At the HISS level, C on Si's site near the interface of nitrided SiO2 on the polar faces of 4H-SiC (C-face 4H-SiC(000-1) with nitrided SiO2, site bonded to 4 O in the amorphous SiO2, 1.9 Å from interface 2) (remark: one site in one model; includes a wider rearrangement of the stack; its rebonding leaves an atom further out short of a bond; involves a charge that breaks a bond of the interface's own; not converged with the cell's size; the same calculation in HSE06 missed its lab check) shows a defect effective U parameter centered on charge state 0 of 1.23 eV and a defect effective U parameter centered on charge state -1 of 0.42 eV.